Calculations on LiCu2S2 (space group I-42d) with r²SCAN yield an optical transmission window width above the lowest-energy plasmon of 0.46 eV, a width of the photon-energy interval showing hyperbolic behaviour of 0.00 eV, a C* value in CIELAB colour space of 23, a L* of 32, an a* value of -23 and a yellowness (b*) of -6.

With r²SCAN, we obtain for double perovskite Sr<sub>2</sub>VMoO<sub>6</sub> an optical transmission window width above the lowest-energy plasmon of 1.66 eV, a C* value in CIELAB colour space of 79, a L* of 52, an a* value of 71, a yellowness (b*) of 36 and a smallest principal plasma frequency ħω_p of 0.04 eV.